DFT results

Calculations on a (110) slab of Zr5Mo intermetallic (space group P4/mmm, no. 123) (4.7 Å film) with r2SCAN yield a near-Fermi-level density of states (DOS, window half-width ≈ 0.2 eV) of 1.250 states/eV per atom. Calculations on a (110) slab of Pd5Ni intermetallic (space group P4/mmm, no. 123) (5.8 Å film) with BEEF-vdW yield a near-Fermi-level density of states (DOS, window half-width ≈ 0.2 eV) of 1.712 states/eV per atom, a spin polarisation in the vicinity of the Fermi level of -44.89 % and a max. atomic spin moment m_s of 0.940 μ_B. Calculations on a (0001) slab of TaSn2 intermetallic (space group P6_422, no. 181) (7.4 Å film) with r2SCAN yield a near-Fermi-level density of states (DOS, window half-width ≈ 0.2 eV) of 1.052 states/eV per atom. Calculations on a (110) slab of Mg2TaPt3 intermetallic (space group P4/mmm, no. 123) (8.1 Å film) with r2SCAN+SOC yield a near-Fermi-level density of states (DOS, window half-width ≈ 0.2 eV) of 0.558 states/eV per atom. Calculations on a (110) surface slab of YScPd2 intermetallic (about 7 Å thick, with Ni for the outermost Pd) with PBEsol yield a near-Fermi-level density of states (DOS, window half-width ≈ 0.2 eV) of 0.671 states/eV per atom. Calculations on a (11-20) film of La2PdCuO6 (about 8 Å thick, with S for the outermost O) with HSE06 (remark: doubtful: a missing or small moment may come from starting with too little spin, or none) yield a near-Fermi-level density of states (DOS, window half-width ≈ 0.2 eV) of 0.136 states/eV per atom. With PBEsol, we obtain for a (10-10) slab of GdPdTl intermetallic (space group P-62m, no. 189) (6.7 Å film) a near-Fermi-level density of states (DOS, window half-width ≈ 0.2 eV) of 1.487 states/eV per atom, a spin polarisation in the vicinity of the Fermi level of -33.75 % and a max. atomic spin moment m_s of 6.979 μ_B. With vdW-DF2, we obtain for CuZnBi intermetallic (space group Cmcm, no. 63) a near-Fermi-level density of states (DOS, window half-width ≈ 0.2 eV) of 0.335 states/eV per atom. With r2SCAN+D4, we obtain for Ag2BrCl3 (space group Pm, no. 6) a near-Fermi-level density of states (DOS, window half-width ≈ 0.2 eV) of 0.785 states/eV per atom. With BLYP, we obtain for a (001) slab of Ba2InO4 (barium indium oxide) (space group I4/mmm, no. 139) (19.8 Å film) a near-Fermi-level density of states (DOS, window half-width ≈ 0.2 eV) of 1.282 states/eV per atom. Calculations on a (010) slab of CoCrP2 (cobalt chromium phosphide) (space group P2_1/m, no. 11) (6.1 Å film) with LDA yield a near-Fermi-level density of states (DOS, window half-width ≈ 0.2 eV) of 0.945 states/eV per atom, a spin polarisation in the vicinity of the Fermi level of 8.22 % and a max. atomic spin moment m_s of 1.324 μ_B. Calculations on the γ-FeLiO2(001) surface (6.1 Å film) with r2SCAN+rVV10 yield a near-Fermi-level density of states (DOS, window half-width ≈ 0.2 eV) of 0.238 states/eV per atom, a spin polarisation in the vicinity of the Fermi level of -67.30 % and a max. atomic spin moment m_s of 4.108 μ_B. Calculations on a (010) slab of Sr2PtI (strontium platinum iodide) (space group P2_1/m, no. 11) (8.9 Å film) with PBEsol yield a near-Fermi-level density of states (DOS, window half-width ≈ 0.2 eV) of 0.458 states/eV per atom. Calculations on a nanosheet of NbBSe (space group R-3m, no. 166) (2 layers) with LDA yield a near-Fermi-level density of states (DOS, window half-width ≈ 0.2 eV) of 0.245 states/eV per atom. Calculations on a (001) surface slab of ZrNb2Mo2 intermetallic (about 9 Å thick (on the ordered crystal's own axes), with Ta for the outermost Mo) with PBEsol yield a near-Fermi-level density of states (DOS, window half-width ≈ 0.2 eV) of 1.195 states/eV per atom. With HSE06, we obtain for Mn2IrAl intermetallic (space group F-43m, no. 216) a near-Fermi-level density of states (DOS, window half-width ≈ 0.2 eV) of 0.215 states/eV per atom, a spin polarisation in the vicinity of the Fermi level of 38.37 % and a max. atomic spin moment m_s of 4.161 μ_B.